First-principles data

Formula & Symmetry & System & Method & Average volume per atom [A^3/atom] \\
\hline
Ag$_{3}$BiSe$_{4}$ & I$\bar{4}$2m & -2.4% biaxial strain in the (001) plane & vdW-DF-cx & 28.0 \\
FeIr$_{8}$ & I4/mmm & +1% biaxial strain in the (001) plane & DFT-PBEsol & 13.9 \\